Simulation summary

Calculations on the etch step (*CH2)(*O)2SiF + HF(g) → (*O)2SiF2 + *CH3 (HF breaking the Si-C back bond; CH2 in place of one of the site's O neighbours) on hydroxylated α-cristobalite SiO2(101) with 4.9 single silanols per nm² (surface unit cell of 1.63 nm²) with HSE06-D3(BJ)//r²SCAN+rVV10 (remark: r2SCAN+rVV10 missed its lab check on barriers) yield an intrinsic activation energy (relative to the adsorbed reactant) of 2.46 eV, a transition-state energy relative to the separated reactants of 1.78 eV and a reverse barrier of 2.18 eV.